First-principles data

crystal & symmetry & case & functional & remark & specific surface energy [J/m2] \\
\hline
monoclinic Ga2NP & No. 8 & (010) surface plane, slab thickness = 8.8 Å & DFT-r2SCAN & doubtful: the cell isn't fully relaxed & 0.7 \\